FeGe2 (I4/mcm): theory against experiment

Density. Measurements give 7.7 g/cm³ (tetragonal). Calculations give 7.77 g/cm³ with r²SCAN, 8.1 g/cm³ with PBEsol, 8.03 g/cm³ with OFR2, 7.72 g/cm³ with PBE and 8.11 g/cm³ with revTPSS.

C44. In the lab it is 57 GPa (single crystal, 293 K). Calculations give 59.5 GPa with r²SCAN.

C11. Experiment gives 244.4 GPa (single crystal, 293 K). Calculations give 277 GPa with r²SCAN.